Calculated properties

With r2SCAN, we obtain for an O atom (bonded to 2 Ga and 1 Zn; 3.71 Å from the defect) at interstitial H (charge -1; as a hydroxyl; nearest metals Zn at 2.3 Å, Ga at 2.5 Å, Ga at 3.1 Å, Zn at 3.4 Å and Ga at 3.4 Å) in amorphous Ga-Zn-O with Ga:Zn = 2:1 (remark: such values missed their lab check; a learned potential made the glass; metals trap two of the electrons) a quadrupole coupling C_Q of ¹⁷O of 5.16 MHz and a field-gradient asymmetry η of 0.64. With LAK on r2SCAN geometries, we obtain for an O atom (bonded to 1 In and 2 Ga; 2.96 Å from the defect) at interstitial H (charge +1; as a hydroxyl; nearest metals Zn at 2.4 Å, Zn at 2.6 Å, Ga at 2.6 Å, In at 2.8 Å and Ga at 2.8 Å) in amorphous In-Ga-Zn oxide (In:Ga:Zn = 1:1:2) (remark: such values missed their lab check; a learned potential made the glass) a quadrupole coupling C_Q of ¹⁷O of 4.34 MHz. Calculations on an O atom (bonded to 3 In; to 4 In without the defect; 2.59 Å from the defect) at an O vacancy (charge +2; the missing O was bonded to 2 In and 1 Zn; nearest metals Zn at 2.1 Å, In at 2.5 Å, In at 2.5 Å, Zn at 2.6 Å and In at 3.4 Å) in amorphous In-Zn-O with In:Zn = 5:1 with LAK on r2SCAN geometries (remark: such values missed their lab check; a learned potential made the glass) yield a quadrupole coupling C_Q of ¹⁷O of 4.80 MHz. With LAK on r2SCAN geometries, we obtain for an O atom (bonded to 2 In and 1 Ga; 2.73 Å from the defect) at an O vacancy (charge +2; the missing O was bonded to 3 In and 1 Ga; nearest metals In at 2.2 Å, In at 2.3 Å, In at 2.5 Å, Ga at 2.6 Å and Ga at 3.1 Å) in a-InGaZnO (In:Ga:Zn = 2:1:3) (remark: such values missed their lab check; a learned potential made the glass) a quadrupole coupling C_Q of ¹⁷O of 4.45 MHz. Calculations on an O atom (bonded to 2 Ga and 1 Zn at 1.83 to 2.07 Å) in amorphous Ga-Zn-O with Ga:Zn = 1:5 (pristine structure from quench run 7) with r2SCAN (remark: such values missed their lab check; a learned potential made the glass) yield a quadrupole coupling C_Q of ¹⁷O of 5.48 MHz and a field-gradient asymmetry η of 0.74. With r2SCAN, we obtain for an O atom (bonded to 2 In, 1 Ga and 1 Zn; 3.71 Å from the defect) at interstitial H (charge +1; as a hydroxyl; nearest metals Ga at 2.5 Å, Ga at 2.6 Å, Ga at 2.6 Å, Zn at 2.7 Å and In at 2.8 Å) in a-InGaZnO (In:Ga:Zn = 2:3:1) (remark: such values missed their lab check; a learned potential made the glass) a quadrupole coupling C_Q of ¹⁷O of 4.21 MHz and a field-gradient asymmetry η of 0.73. Calculations on an O atom (bonded to 2 In, 1 Ga and 1 Zn; 3.50 Å from the defect) at two interstitial H from a split H2 (charge 0; as one H on metal and a hydroxyl; the metals nearest to either H are Zn at 1.7 Å, Zn at 1.8 Å, In at 2.7 Å, Zn at 2.7 Å and Zn at 2.7 Å) in a-InGaZnO (In:Ga:Zn = 5:1:6) with r2SCAN (remark: such values missed their lab check; a learned potential made the glass; the sign means little, as η is near 1) yield a quadrupole coupling C_Q of ¹⁷O of 1.75 MHz and a field-gradient asymmetry η of 0.94. Calculations on an O atom (of a hydroxyl; neighbours Zn at 2.02 Å (which has 4 O), In at 2.31 Å (6 O), In at 2.33 Å (6 O); H at 0.968 Å; 0.97 Å from the defect) at an O vacancy holding two H (charge +2; as one H on metal and a hydroxyl; the missing O was bonded to 2 Ga and 1 Zn; nearest metals Ga at 1.8 Å, Zn at 1.9 Å, Ga at 2.8 Å, Ga at 3.2 Å and In at 3.5 Å) in amorphous In-Ga-Zn oxide (In:Ga:Zn = 10:1:1) with HSE06 on r2SCAN geometries (remark: such values missed their lab check; a learned potential made the glass) yield a quadrupole coupling C_Q of ¹⁷O of -6.62 MHz and a field-gradient asymmetry η of 0.11. With LAK on r2SCAN geometries, we obtain for an O atom (bonded to 1 In and 2 Ga; 3.36 Å from the defect) at interstitial H (charge -1; as a hydroxyl; nearest metals Ga at 2.4 Å, Ga at 2.5 Å, Ga at 2.8 Å, In at 2.9 Å and In at 3.2 Å) in amorphous In-Ga oxide (In:Ga = 1:2) (remark: such values missed their lab check; a learned potential made the glass; metals trap two of the electrons, and in HSE06 such forms are almost never as stable as charge +1; includes a lasting rearrangement of the glass) a quadrupole coupling C_Q of ¹⁷O of 4.54 MHz. Calculations on an O atom (bonded to 2 Ga and 2 Zn; 2.92 Å from the defect) at interstitial H (charge -1; as a hydroxyl; nearest metals Ga at 2.4 Å, Ga at 2.6 Å, Zn at 2.6 Å, Zn at 2.8 Å and Zn at 3.0 Å) in amorphous Ga-Zn oxide (Ga:Zn = 1:2) with r2SCAN (remark: such values missed their lab check; a learned potential made the glass; metals trap two of the electrons, and in HSE06 such forms are almost never as stable as charge +1) yield a quadrupole coupling C_Q of ¹⁷O of 3.33 MHz and a field-gradient asymmetry η of 0.40. Calculations on an O atom (bonded to 1 Ga and 2 Zn; 3.36 Å from the defect) at interstitial H (charge -1; as H on metal; nearest metals Zn at 1.6 Å, Zn at 2.0 Å, Zn at 3.2 Å, Ga at 3.2 Å and Zn at 3.5 Å) in amorphous Ga-Zn oxide (Ga:Zn = 1:1) with HSE06 on r2SCAN geometries (remark: such values missed their lab check; a learned potential made the glass; usually not the lowest form at this charge; the sign means little, as η is near 1) yield a quadrupole coupling C_Q of ¹⁷O of 4.83 MHz. With HSE06 on r2SCAN geometries, we obtain for an O atom (bonded to 1 In and 3 Zn; 3.64 Å from the defect) at interstitial H (charge -1; as a hydroxyl; nearest metals Zn at 2.4 Å, Zn at 2.5 Å, Zn at 2.7 Å, Zn at 2.8 Å and In at 2.8 Å) in amorphous In-Zn oxide (In:Zn = 1:5) (remark: such values missed their lab check; a learned potential made the glass; it may ionize in a larger cell; metals trap two of the electrons, and in HSE06 such forms are almost never as stable as charge +1; includes a lasting rearrangement of the glass) a quadrupole coupling C_Q of ¹⁷O of 3.51 MHz.